- In-Ga-O in the amorphous phase (In:Ga at. ratio 1:5), Ga atom (bonded to 5 O; 3.84 Å from the defect) at interstitial H (charge +1; as a hydroxyl; nearest metals Ga at 2.4 Å, Ga at 2.6 Å, In at 2.7 Å, Ga at 2.9 Å and Ga at 3.6 Å): DFT (r2SCAN) (remark: such values missed their lab check; a learned potential made the glass) nuclear quadrupole coupling constant C_Q of ⁷¹Ga -21.1 MHz, EFG asymmetry parameter η 0.81
- amorphous indium gallium zinc oxide with an atomic ratio of In:Ga:Zn = 2:2:1, Ga atom (bonded to 4 O; 3.74 Å from the defect) at interstitial H (charge -1; as a hydroxyl; nearest metals In at 2.5 Å, Zn at 2.5 Å, In at 2.9 Å, Zn at 3.0 Å and In at 3.2 Å): DFT (r2SCAN) (remark: such values missed their lab check; a learned potential made the glass; metals trap two of the electrons, and in HSE06 such forms are almost never as stable as charge +1; includes a lasting rearrangement of the glass; the sign means little, as η is near 1) nuclear quadrupole coupling constant C_Q of ⁷¹Ga 16.9 MHz, EFG asymmetry parameter η 0.95
- a-InGaZnO4 cooled at a rate of 270 × 10¹² K/s, Ga atom (bonded to 4 O; 2.95 Å from the defect) at interstitial H (charge -1; as a hydroxyl; nearest metals Zn at 2.5 Å, In at 2.7 Å, Ga at 2.9 Å, In at 3.0 Å and In at 3.0 Å): HSE06 on r²SCAN geometries (remark: such values missed their lab check; a learned potential made the glass; it may ionize in a larger cell; metals trap two of the electrons, and in HSE06 such forms are almost never as stable as charge +1) nuclear quadrupole coupling constant C_Q of ⁷¹Ga 19.0 MHz
- amorphous In-Ga-Zn oxide (In:Ga:Zn = 1:4:1), Ga atom (bonded to 4 O at 1.82 to 1.86 Å), defect-free, quenched sample 1: DFT (r2SCAN) (remark: such values missed their lab check; a learned potential made the glass) nuclear quadrupole coupling constant C_Q of ⁷¹Ga 9.2 MHz, EFG asymmetry parameter η 0.35
- amorphous indium gallium zinc oxide with an atomic ratio of In:Ga:Zn = 1:2:1, Ga atom (bonded to 4 O at 1.81 to 1.88 Å), pristine, quenched model 2: DFT (r2SCAN) (remark: such values missed their lab check; a learned potential made the glass) nuclear quadrupole coupling constant C_Q of ⁷¹Ga 17.2 MHz, EFG asymmetry parameter η 0.66
- amorphous indium gallium zinc oxide with an atomic ratio of In:Ga:Zn = 1:1:4, Ga atom (bonded to 4 O; 2.66 Å from the defect) at interstitial H (charge -1; as a hydroxyl; nearest metals Zn at 2.4 Å, Zn at 2.6 Å, Zn at 2.6 Å, Ga at 2.7 Å and In at 2.7 Å): DFT (r2SCAN) (remark: such values missed their lab check; a learned potential made the glass; the structure isn't a minimum in HSE06; it may ionize in a larger cell; metals trap two of the electrons, and in HSE06 such forms are almost never as stable as charge +1; the sign means little, as η is near 1) nuclear quadrupole coupling constant C_Q of ⁷¹Ga -10.8 MHz, EFG asymmetry parameter η 0.92
- amorphous indium gallium zinc oxide with an atomic ratio of In:Ga:Zn = 1:3:6, Ga atom (bonded to 4 O; 2.73 Å from the defect) (the lower in coupling of 2 such) at an O vacancy holding two H (charge +2; as one H on metal and a hydroxyl; the missing O was bonded to 1 Ga and 3 Zn; nearest metals Ga at 1.7 Å, Zn at 2.0 Å, Zn at 2.1 Å, Zn at 2.4 Å and Ga at 3.3 Å): LAK on r²SCAN geometries (remark: such values missed their lab check; a learned potential made the glass; includes a lasting rearrangement of the glass; the sign means little, as η is near 1) nuclear quadrupole coupling constant C_Q of ⁷¹Ga 10.9 MHz
- amorphous indium gallium zinc oxide with an atomic ratio of In:Ga:Zn = 3:2:1, Ga atom (bonded to 4 O; 3.38 Å from the defect) at interstitial H (charge +1; as a hydroxyl; nearest metals Ga at 2.4 Å, Ga at 2.7 Å, In at 2.8 Å, Ga at 3.1 Å and Ga at 3.4 Å): LAK on r²SCAN geometries (remark: such values missed their lab check; a learned potential made the glass) nuclear quadrupole coupling constant C_Q of ⁷¹Ga 14.6 MHz